DFT results

According to transition-state theory on ωB97M-V//r2SCAN+rVV10, Mo(CO)6 adsorbed on a full inhibitor layer of butylphosphonic acid (bound by BuPO3H2 + OH* → PC4H10O3* + H2O; 3.4 per nm²) on amorphous SiO2 film surface with an areal OH density of 4.1/nm² (in-plane cell area 1.45 nm², pressure of the gas 10 Pa) (remark: not checked against measurements; one patch of a glass that a learned potential made; the slab has a lower form; with estimated vibrations) has a log₁₀ of the equilibrium fractional surface coverage of the undissociated molecule at 250 °C, reactions excluded of -5.8.